Simulation summary

Task: estimate the r²SCAN result for Chevrel-phase DyMo₆S₈.
Answer: dNN(Mo–S) 2.41 angstrom and dNN(Dy–S) 2.70 angstrom

Q: What does r2SCAN+rVV10 give for HgO (mercury(II) oxide) in No. 154?
A: The dNN(Hg–O) is 2.04 angstrom.

Q: What does r2SCAN+rVV10 give for Cd1 Ga2 I6 in No. 146?
A: The minimum Ga–Ga interatomic distance is 2.36 angstrom, the dNN(Ga–I) is 2.60 angstrom and the dNN(Cd–I) is 3.05 angstrom.

Task: estimate the r²SCAN result for Al3 C3 Y1 in No. 194.
Answer: dNN(Al–C) 1.97 angstrom and dNN(Y–C) 2.55 angstrom